First-principles data

compound & system & method & remark & initial-state chemical shift of the O 1s binding energy from its mean in the defect-free film [eV] & defect-induced initial-state shift in the O 1s binding energy of the same atom [eV] \\
\hline
non-crystalline InGaZnO4 formed by cooling at 270 kelvin per picosecond & O atom (bonded to 1 Ga and 2 Zn; 2.78 Å from the defect) at interstitial H (charge -1; as H on metal; nearest metals Ga at 1.6 Å, Ga at 2.0 Å, In at 2.6 Å, Zn at 3.5 Å and Zn at 3.5 Å) & r2SCAN meta-GGA & not checked against measurements; a learned potential made the glass; usually not the lowest form at this charge; without the cell's charged background, about 0.2 eV higher per unit of positive charge; with the core hole its sign may differ & -0.79 & -0.26 \\